4H-SiC (P63mc), interstitial C next to interstitial F, 4H polytype, charge -3, atom: Si with 5 C at 1.82 to 1.98 Å, 2.0 Å from the defect / PBEsol ΔSCF on r²SCAN geometries (remark: such values missed their lab check; the frozen core may make Si's shifts 10 to 20% too large) / Si 2p binding energy shift with respect to the corresponding site in the pristine bulk: -1.38 eV / ΔEB(Si 2p) relative to the perfect-crystal Si site average: -1.36 eV